First-principles data

r2SCAN+rVV10 gives 2H-stacked MoTe2 (P63/mmc) in which tantalum substitutes for 4.17% of the molybdenum atoms (impurity density 5.4×10²⁰ cm⁻³) (bulk layered crystal, periodic array of neutral dopants, at the undoped r2SCAN+rVV10 lattice, site symmetry -6m2) (remark: not checked against measurements) a mean nearest-neighbour distance of tantalum of 2.763 Å, a distance of Ta from the ideal lattice position of 0.00 Å and an average distance from the original host atom to its nearest neighbors before substitution of 2.722 Å.